DFT results

monoclinic HfSSe (Cm), two-dimensional crystal, 1-layer-thick film
functional: LDA
ionization potential: 5.91 eV

tetragonal ordered Ge0.5Si0.5O2(100) (P-421m), 4.3 Å slab
functional: LDA
ionization potential: 8.98 eV

Sr2MgWO6 (I4/m), (100) surface, 8.2 Å film
functional: LDA
ionization potential: 5.72 eV

trigonal Cs2PtC2(11-20) (P-3m1), 11.5 Å slab
functional: PBE0@PBE
ionization potential: 2.98 eV

chalcopyrite CuAlTe2(110), 8.5 Å slab
functional: GGA-PBE
ionization potential: 4.75 eV

rhombohedral ordered HgSe0.5Te0.5(11-20) (R3m), 4.6 Å slab
functional: GGA-PBE
ionization potential: 5.24 eV

monoclinic ordered Sb2Se1.5Te1.5 (Pm), two-dimensional crystal, 2 layers thick
functional: r2SCAN+D3(BJ)
ionization potential: 4.79 eV

LiGaS2, (11-20) slab, about 8 Å thick, orientation given in the ordered crystal's axes, with tellurium in place of the outermost sulfur
functional: GGA-PBEsol
ionization potential: 5.78 eV

TlBi (F-43m), (110) surface, 4.8 Å film
functional: PBEsol+D3
ionization potential: 4.13 eV

orthorhombic RuSeTe(100) (Pmn21), 9.9 Å slab
functional: HSE
remark: doubtful: the step to a band edge, which was taken from another method's bands, may not hold here
ionization potential: 5.46 eV

trigonal Ca2SbCl(11-20) (P3m1), 4.6 Å slab
functional: GGA-PBEsol
ionization potential: 4.22 eV

rhombohedral ordered In0.5Ga0.5S (R3m), two-dimensional crystal, 1-layer-thick film
functional: HSE06@PBE
remark: doubtful
ionization potential: 6.73 eV

monoclinic ordered In0.8Al0.2P0.8Sb0.2(010) (Cm), 8.4 Å slab
functional: GGA-PBEsol
ionization potential: 5.09 eV

ZrO2 (Pnma), (010) surface, 6.8 Å film
functional: PBE0@PBE
ionization potential: 7.31 eV

rhombohedral AlGaMgO4(11-20) (R3m), 4.7 Å slab
functional: GGA-PBEsol
ionization potential: 6.50 eV

orthorhombic Na2SeO4(010) (Fddd), 10.4 Å slab
functional: r²SCAN
ionization potential: 7.51 eV

GaInAsBi (R3m), (11-20) surface, 8.9 Å film
functional: WC
ionization potential: 4.49 eV

trigonal In2GaAs2Sb(11-20) (P3m1), 8.6 Å slab
functional: GGA-PBEsol
ionization potential: 4.84 eV

beta-Ge3N4(0001), 4.6 Å slab
functional: r²SCAN
ionization potential: 6.32 eV

monoclinic NaCuO2(010) (C2/m), 6.9 Å slab
functional: r²SCAN
ionization potential: 3.94 eV

w-BN (P63mc), (10-10) surface, 8.8 Å film
functional: HSE
ionization potential: 7.16 eV

monoclinic KAgSb2S4(100) (C2), 10.2 Å slab
functional: r2SCANh
ionization potential: 5.49 eV

P-Cu2WS4, two-dimensional crystal, 4 layers thick
functional: r2SCAN+D3(BJ)
ionization potential: 5.87 eV

orthorhombic Nb2O5(100) (Pmmn), 9.5 Å slab
functional: GGA-PBEsol
ionization potential: 6.32 eV
experiment: Nb2O5 (phase not stated): ionisation energy 7.79 eV

rutile GeO2(100) (P42/mnm), 8.9 Å slab
functional: rSCAN
ionization potential: 8.96 eV

rhombohedral ScGaZnO4(11-20) (R3m), 6.5 Å slab
functional: HSE03
ionization potential: 7.04 eV

InGaN2 (P3m1), (11-20) surface, 8.4 Å film
functional: GGA-PBEsol
ionization potential: 5.45 eV

wurtzite MgTe(11-20) (P63mc), 9.2 Å slab
functional: r²SCAN
ionization potential: 6.20 eV

PbSeO3 (P21/m), sheet, 2 layers
functional: LDA
ionization potential: 6.14 eV

La2NiSnO6 (P21/c), (010) surface, 11.6 Å film
functional: GGA-PBE
ionization potential: 4.86 eV

tetragonal BiOI, two-dimensional crystal, 3 layers thick
functional: PBE+D3(BJ)
ionization potential: 6.28 eV

trigonal MoSeTe (P-3m1), two-dimensional crystal, 2 layers thick
functional: HSE06@PBE
ionization potential: 5.54 eV